When AuRhS2 in C2/m is calculated with r2SCAN, the mass density is 8.21 g/cm³, the energy relative to competing phases is 84 meV/atom and the cohesive energy is 4.11 eV atom⁻¹.

We ran r2SCAN on LiYZn2 in Fm-3m and found that its mass density is 4.98 g/cm³, its cohesive energy is 2.42 eV atom⁻¹ and its density of states at the Fermi level is 0.454 per eV per atom.

We ran r2SCAN on Be2TiN2 in P-3m1 and found that its volume per atom is 7.6 Å^3/atom.

When Na3AlBi2 in Ibam is calculated with HSE06 with spin-orbit coupling, the Eg,dir − Eg (HSE06+SOC) is 0.00 eV and the HSE06 band gap reduction due to spin-orbit coupling is 0.54 eV.

When TaBeB in P63/mmc is calculated with r2SCAN, the ρ(300 K) is 9.7 μΩ cm.

When Li2PtSi2 in I41/amd is calculated with r2SCAN, the net spin moment is 0.00 μB per atom.

When K2In2Al3F13 in P-1 is calculated with G₀W₀@r²SCAN, before the exciton, the calculated G0W0 band gap without excitonic effects is 4.36 eV.

When HgHfO3 in R-3c is calculated with r2SCAN, the incompressibility is 190 GPa.

We ran PBEsol on BaGaH in R-3m and found that its ρ(300 K) is 57.6 μΩ cm.

We ran r²SCAN+rVV10 on CsAgZrSe3 in Cmcm and found that its min. optical phonon freq. (Γ point) is -72 cm⁻¹ and its highest phonon frequency at Γ with the non-analytical term correction is 235 cm⁻¹.

We ran r2SCAN on NaTa(BO3)2 in R-3 (temperature: 300) and found that its τ_4ph⁻¹/τ_tot⁻¹ for heat-carrying modes (r2SCAN-BTE, T = 300 K) is 10 % and its phonon mean free path at 50% cumulative lattice thermal conductivity at 300 K (BTE, r2SCAN) is 26.5 nm.

We ran r2SCAN on Sr(OH)F in Pmn21 and found that its formation enthalpy is -2.78 eV atom⁻¹.

We ran r²SCAN+rVV10 on MgIn2Cl4 in I4/mmm and found that its calculated E_gap is 3.35 eV.

When CsSb2ClF6 in Imm2 is calculated with r²SCAN+rVV10, the mass density is 4.54 g/cm³, the energy relative to competing phases is 12 meV/atom and the cohesive energy is 3.80 eV atom⁻¹.

When ScCo2Ge2 in I4/mmm is calculated with r2SCAN (remark: the magnetic order is undecided), the largest local moment is 0.54 μB, the μ0M is 0.00 T, the absolute spin polarisation at the Fermi level is 0.0 % and the min(E_non-FM) − EFM is -2 meV per magnetic atom.

We ran r²SCAN+D4 on HgIBr in Pmmn and found that its volume per atom is 37.2 Å^3/atom.